Simulation summary

substitutional carbon on the oxygen site with additional hydrogen in the vicinity of the amorphous Al2O3/bixbyite In2O3(001) interface, 0.4 Å into the amorphous Al2O3 from interface 1 | r2SCAN (remark: one site in one model; includes a wider rearrangement of the stack; the passivant doesn't stay bonded at the defect; an unsure charge correction; not checked against measurements) | binding energy (positive if bound) relative to interstitial H 7.3 Å into the bixbyite In2O3 (Fermi level at mid-gap of bixbyite In2O3): 0.54 eV | binding energy (positive if bound) relative to interstitial H 7.3 Å into the bixbyite In2O3 (Fermi level at the CBM of bixbyite In2O3): 0.54 eV